DFT-r2SCAN predicts that Ta5Ge3B [P63/mcm] has an electrons per atom (filled shells, B 2p) of 2.5 and a band centre from the Fermi level (filled shells, B 2p) of -4.05 eV. DFT-r2SCAN predicts that LaPdPt2Si2 [P-3m1] has an electrons per atom (filled shells, Pt 5d) of 8.9, a band centre from the Fermi level (filled shells, Pt 5d) of -4.43 eV, an electrons per atom (filled shells, Si 3p) of 2.8 and a band centre from the Fermi level (filled shells, Si 3p) of -4.34 eV. DFT-r2SCAN predicts that YAuZn [Pnma] has an electrons per atom (filled shells, Y 4d) of 2.3, a band centre from the Fermi level (filled shells, Y 4d) of -2.40 eV, an electrons per atom (filled shells, Au 5d) of 9.6, a band centre from the Fermi level (filled shells, Au 5d) of -5.08 eV, an electrons per atom (filled shells, Zn 3d) of 10 and a band centre from the Fermi level (filled shells, Zn 3d) of -7.41 eV. DFT-r2SCAN predicts that Mg4RhPtSn2 [P-6m2] has an electrons per atom (filled shells, Sn 5p) of 3.5 and a band centre from the Fermi level (filled shells, Sn 5p) of -3.26 eV. DFT-r2SCAN gives BaSrZn2 [P4/mmm] an electrons per atom (filled shells, Ba 5p) of 6.0, a band centre from the Fermi level (filled shells, Ba 5p) of -13.96 eV, an electrons per atom (filled shells, Zn 3d) of 10 and a band centre from the Fermi level (filled shells, Zn 3d) of -7.20 eV. r²SCAN+rVV10 gives Rb2Ca2SbP [P4mm] an electrons per atom (filled shells, P 3p) of 4.9 and a band centre from the valence band top (filled shells, P 3p) of -0.63 eV. r²SCAN+rVV10 predicts that CsTlPo2 [I4/mcm] has an electrons per atom (filled shells, Cs 5p) of 6.0, a band centre from the valence band top (filled shells, Cs 5p) of -8.56 eV, an electrons per atom (filled shells, Tl 6s) of 1.4, a band centre from the valence band top (filled shells, Tl 6s) of -5.89 eV, an electrons per atom (filled shells, Tl 6p) of 1.6 and a band centre from the valence band top (filled shells, Tl 6p) of -3.50 eV. DFT-r2SCAN gives KAsF6 [R-3m] an electrons per atom (filled shells, F 2p) of 5.6 and a band centre from the valence band top (filled shells, F 2p) of -1.84 eV. r²SCAN+U gives RbNaNpCl6 [P-31c] an electrons per atom (filled shells, Rb 4p) of 6.0, a band centre from the valence band top (filled shells, Rb 4p) of -8.70 eV, an electrons per atom (filled shells, Np 6d) of 2.1, an electrons per atom (filled shells, Np 5f) of 3.8, a band centre from the valence band top (filled shells, Np 5f) of -0.71 eV and an electrons per atom (filled shells, Cl 3p) of 5.4. DFT-r2SCAN predicts that CaPd6Sb4 [P-6m2] has an electrons per atom (filled shells, Pd 4d) of 9.4, a band centre from the Fermi level (filled shells, Pd 4d) of -3.37 eV, an electrons per atom (filled shells, Sb 5s) of 1.6, a band centre from the Fermi level (filled shells, Sb 5s) of -10.11 eV, an electrons per atom (filled shells, Sb 5p) of 3.5 and a band centre from the Fermi level (filled shells, Sb 5p) of -3.92 eV. DFT-r2SCAN gives La3PdAg [C2/m] an electrons per atom (filled shells, La 5d) of 2.2, a band centre from the Fermi level (filled shells, La 5d) of -1.39 eV, an electrons per atom (filled shells, La 4f) of 0.1, a band centre from the Fermi level (filled shells, La 4f) of -1.59 eV, an electrons per atom (filled shells, Pd 4d) of 9.2 and a band centre from the Fermi level (filled shells, Pd 4d) of -3.50 eV. DFT-r2SCAN gives BaAu6Si [R-3m] an electrons per atom (filled shells, Ba 5p) of 6.0, a band centre from the Fermi level (filled shells, Ba 5p) of -13.61 eV, an electrons per atom (filled shells, Au 5d) of 9.7, a band centre from the Fermi level (filled shells, Au 5d) of -4.38 eV, an electrons per atom (filled shells, Si 3p) of 3.1 and a band centre from the Fermi level (filled shells, Si 3p) of -4.24 eV. DFT-r2SCAN gives Co3Ni2 [R-3m] an electrons per atom (filled shells, Co 3d) of 7.8, a band centre from the Fermi level (filled shells, Co 3d) of -2.85 eV, an electrons per atom (filled shells, Ni 3d) of 8.8 and a band centre from the Fermi level (filled shells, Ni 3d) of -2.40 eV. DFT-r2SCAN predicts that Mg3Ga8Al3 [Immm] has an electrons per atom (filled shells, Ga 4s) of 1.2, a band centre from the Fermi level (filled shells, Ga 4s) of -6.37 eV, an electrons per atom (filled shells, Ga 4p) of 2.3, a band centre from the Fermi level (filled shells, Ga 4p) of -3.87 eV, an electrons per atom (filled shells, Al 3p) of 2.2 and a band centre from the Fermi level (filled shells, Al 3p) of -4.53 eV. r²SCAN+U+rVV10 predicts that KPbMnCl6 [C2/c] has an electrons per atom (filled shells, K 3p) of 6.0, a band centre from the valence band top (filled shells, K 3p) of -11.74 eV, an electrons per atom (filled shells, Pb 6s) of 2.0, a band centre from the valence band top (filled shells, Pb 6s) of -5.82 eV, an electrons per atom (filled shells, Pb 6p) of 1.2 and an electrons per atom (filled shells, Mn 3d) of 5.0. r²SCAN+U predicts that La2NiMnO6 [P21/c] has an electrons per atom (filled shells, Mn 3d) of 4.8, a band centre from the valence band top (filled shells, Mn 3d) of -4.07 eV, an electrons per atom (filled shells, O 2p) of 4.9 and a band centre from the valence band top (filled shells, O 2p) of -2.68 eV.